Computed values

We ran RPBE on rescaled r2SCAN geometries on the Cu_Al–S_Al pair (with S off-center) in aluminum [Fm-3m] (supercell, N_sites = 108) (remark: not checked against measurements; takes r2SCAN's k-mesh correction, which is too large for this functional; may include binding to the vacancy beside S; may not be converged with the k-mesh; only an order of magnitude, with no vibrational entropy) and found that its log10 of the equilibrium association constant K = [XY]/([X][Y]) in dilute solution at 100 °C (pair and free-solute concentrations per host atom) is 2.1 and its log10 of the equilibrium association constant K = [XY]/([X][Y]) in dilute solution at 400 °C (pair and free-solute concentrations per host atom) is 1.7.

When interstitial H paired with Mo substituting for Cu in copper [Fm-3m] (supercell, N_sites = 108) is calculated with PBEsol on rescaled r2SCAN geometries (remark: not checked against measurements; only an order of magnitude, with no vibrational entropy), the log10 of the equilibrium association constant K = [XY]/([X][Y]) in dilute solution at 100 °C (pair and free-solute concentrations per host atom) is 3.5 and the log10 of the equilibrium association constant K = [XY]/([X][Y]) in dilute solution at 400 °C (pair and free-solute concentrations per host atom) is 2.4.

We ran PBEsol on rescaled r2SCAN geometries on interstitial H paired with Al substituting for Ir in iridium [Fm-3m] (supercell, N_sites = 108) (remark: not checked against measurements; only an order of magnitude, with no vibrational entropy) and found that its log10 of the equilibrium association constant K = [XY]/([X][Y]) in dilute solution at 100 °C (pair and free-solute concentrations per host atom) is 2.1 and its log10 of the equilibrium association constant K = [XY]/([X][Y]) in dilute solution at 400 °C (pair and free-solute concentrations per host atom) is 1.8.

When the N-O pair (interstitial N and interstitial O) in Rh [Fm-3m] (108-site supercell) is calculated with RPBE on rescaled r2SCAN geometries (remark: not checked against measurements; only an order of magnitude, with no vibrational entropy), the log10 of the equilibrium association constant K = [XY]/([X][Y]) in dilute solution at 100 °C (pair and free-solute concentrations per host atom) is 3.0 and the log10 of the equilibrium association constant K = [XY]/([X][Y]) in dilute solution at 400 °C (pair and free-solute concentrations per host atom) is 2.0.

When a pair of substitutional aluminum atoms on the Ru sublattice of ruthenium metal [P63/mmc] (supercell, N_sites = 96) is calculated with r2SCAN (remark: not checked against measurements; the interaction reaches far, so further shells and periodic images may matter; only an order of magnitude, with no vibrational entropy), the log10 of the equilibrium association constant K = [XY]/([X][Y]) in dilute solution at 100 °C (pair and free-solute concentrations per host atom) is 2.2 and the log10 of the equilibrium association constant K = [XY]/([X][Y]) in dilute solution at 400 °C (pair and free-solute concentrations per host atom) is 1.6.

We ran PBEsol on rescaled r2SCAN geometries on the In_Ag–Pt_Ag defect pair in elemental silver [Fm-3m] (supercell, N_sites = 108) (remark: not checked against measurements; only an order of magnitude, with no vibrational entropy) and found that its log10 of the equilibrium association constant K = [XY]/([X][Y]) in dilute solution at 100 °C (pair and free-solute concentrations per host atom) is 2.6 and its log10 of the equilibrium association constant K = [XY]/([X][Y]) in dilute solution at 400 °C (pair and free-solute concentrations per host atom) is 1.9.

When interstitial C paired with Al substituting for Mo in molybdenum [Im-3m] (supercell, N_sites = 108) is calculated with r2SCAN (remark: not checked against measurements; the interaction reaches far, so further shells and periodic images may matter; only an order of magnitude, with no vibrational entropy), the log10 of the equilibrium association constant K = [XY]/([X][Y]) in dilute solution at 100 °C (pair and free-solute concentrations per host atom) is 6.5 and the log10 of the equilibrium association constant K = [XY]/([X][Y]) in dilute solution at 400 °C (pair and free-solute concentrations per host atom) is 3.7.